Calculated properties

formula & symmetry & system & theory & remark & formation enthalpy [eV atom⁻¹] & lab value \\
\hline
AlGa$_3$N$_2$Sb$_2$ & Pmm2 & - & PBE & - & 0.0 & - \\
CaCu5-type Co$_5$La & - & - & PET-OMat-S (machine-learned potential) & - & 0.0 & - \\
HfTaNbC3 & I4mm & - & rVV10 & doubtful: it includes the strain energy of another functional's geometry & -0.7 & - \\
B1 AlP & - & - & PBEsol & - & -0.4 & AlP (F-43m): formation enthalpy = -39.3 kcal/mol (298 K) \\
Si$_3$Ge$_5$ & P$\bar{4}$3m & - & PBE & - & 0.0 & - \\
Ge4Se3Te & Pm & - & rev-vdW-DF2 & - & -0.2 & - \\
Hf2ZrGeO8 & Amm2 & - & TPSS & doubtful: it includes the strain energy of another functional's geometry & -3.0 & - \\
epsilon-FeSi-type NiSi & - & - & PBEsol & - & -0.5 & NiSi (Pnma): formation enthalpy = -83.9 kJ/mol, or -0.435 eV/atom (298 K) \\
Re$_3$W & P4/mmm & - & PET-OMat-S (machine-learned potential) & - & 0.2 & - \\
NbTi$_2$HfSi$_8$ & Amm2 & - & PBE & - & -0.5 & - \\
MoTaS$_4$ & P$\bar{6}$m2 & - & rev-vdW-DF2 & - & -1.1 & - \\
In2Al4NP5 & Cm & - & PET-OMat-S (machine-learned potential) & - & -0.4 & - \\
Ti3Zr3C4 & P3m1 & - & MACE-MPA-0 (machine-learned potential) & - & -0.7 & - \\
Hf3Cu4As2 & P-62m & - & LAK & doubtful: it includes the strain energy of another functional's geometry & -0.4 & - \\
Sc5GaN6 & P-6m2 & - & r²SCAN & - & -1.8 & - \\
Pb4Nb2O9 & P-3m1 & - & MACE-MPA-0 (machine-learned potential) & - & -1.9 & - \\
In$_2$Sc$_3$N$_5$ & R$\bar{3}$m & - & r²SCAN & - & -1.3 & - \\
TiMoSi2 & Pmm2 & - & r²SCAN & - & -0.4 & - \\
Hf$_3$Si$_5$C$_8$ & P$\bar{4}$ & - & rSCAN & - & -0.2 & - \\
SnGe$_2$Pb$_2$ & R3m & - & PBE & - & 0.2 & - \\
MnPSe$_3$ & - & atomically thin sheet & SevenNet-0 (machine-learned potential) & - & -0.3 & - \\
TiPbO$_2$S & P4/mmm & - & LAK & - & -2.0 & - \\
WGe$_2$SiO$_8$ & P3 & - & rev-vdW-DF2 & - & -2.0 & - \\
Ca$_3$PF$_3$ & Pm$\bar{3}$m & - & SevenNet-0 (machine-learned potential) & - & -2.6 & - \\
Ag$_4$BN$_2$Cl & P4/mmm & - & optB88-vdW & - & 0.1 & - \\
BNbC$_2$ & R3m & - & revPBE & doubtful: it includes the strain energy of another functional's geometry & 0.5 & - \\
PbScSbBr$_2$ & P$\bar{6}$m2 & - & WC & doubtful: it includes the strain energy of another functional's geometry & -0.4 & - \\
Ni$_9$Co$_3$La$_2$P$_7$ & P$\bar{6}$ & - & PBE & - & -0.7 & - \\
Al$_3$Cu$_2$Ir & Fmm2 & - & PBE & doubtful: it includes the strain energy of another functional's geometry & -0.2 & - \\
Hf5CP4 & R-3m & - & PBE & doubtful: it includes the strain energy of another functional's geometry & -1.2 & - \\
YI$_3$ & P$\bar{3}$1m & - & PBE & doubtful: it includes the strain energy of another functional's geometry & -1.6 & YI3 (R-3): formation enthalpy = -147.4 kcal/mol (298 K) \\
BiSbTe$_3$ & Pnma & - & PBE & doubtful: it includes the strain energy of another functional's geometry & -0.1 & - \\